DFT results

| crystal | space group | system | functional | remark | result | measured |
|---|---|---|---|---|---|---|
| tin scandium telluride (SnSc2Te4) | - | 2D form | r²SCAN+SOC | - | calculated band gap 0.75 eV | - |
| titanium molybdenum nitride (TiMoN2) | P-6, #174 | - | PW91 | - | electronic density of states near the Fermi level (within about 0.4 eV) 0.201 states/eV per atom | - |
| bismuth vanadium tetraoxide (BiVO4) | P-4m2, #115 | - | r2SCAN | - | electronic density of states near the Fermi level (within about 0.2 eV) 0.276 states/eV per atom | - |
| silicon(IV) oxide (SiO2) | P6222, #180 | - | PBE | - | unit-cell edge length a 5.107 Å; lattice parameter c 5.588 Å; ρ 2.371 g/cm^3; mean nearest-neighbour distance 1.623 Å; d_min(Si–first shell) 1.623 Å; maximum distance from Si to its first-shell neighbors 1.623 Å | a = 5.01, c = 5.47 Å (β-quartz, high-temperature phase), density 2.533 g/cm³ (high quartz (hexagonal, called α in source), high-temperature form) |
| Li2CuTeS3I | Cm, #8 | - | rSCAN | doubtful: it includes the strain energy of another functional's geometry | ΔEf -0.68 eV atom⁻¹ | - |
| ordered SnS1.75Se0.25 | R3m, #160 | - | MACE-MPA-0+D3(BJ) (machine-learned potential) | - | ΔEf -0.54 eV atom⁻¹ | - |
| ordered WS0.25Se1.75 | P3m1, #156 | biaxial ε∥ = +2.4%, (0001) plane | LDA | - | calculated direct band gap 0.776 eV | - |
| rutile magnesium difluoride | - | biaxial ε∥ = +0.5%, (001) plane | PBEsol | - | unit-cell edge length a 4.648 Å; lattice parameter c 3.046 Å; ρ 3.144 g/cm^3; mean nearest-neighbour distance 1.993 Å; d_min(F–first shell) 1.993 Å; maximum distance from F to its first-shell neighbors 1.998 Å | unstrained MgF2 (rutile, P42/mnm): a = 4.64, c = 3.06 Å; unstrained MgF2 (sellaite, P42/mnm): density 3.177 g/cm³ (X-ray) |